Formula & Symmetry & Case & Theory & Remark & Result \\
\hline
TaN & P-6m2 & interstitial O, most stable site, O next to 3 Ta and 6 N, O taken from O2 gas & RPBE on rescaled r2SCAN geometries & not checked against measurements & solution energy (without zero-point energy) 0.59 eV; solution energy (with zero-point energy from r2SCAN) 0.68 eV \\
cubic Nb (columbium) & Im3̄m & Ru hopping between interstitial positions & r2SCAN & - & Bader charge of Ru (at the transition state) -1.43 e; magnetic moment of Ru (at the transition state) 0.0 μB; relaxation volume (at the transition state) 22.9 Å³; shortest Ru-Nb distance (at the transition state) 2.31 Å \\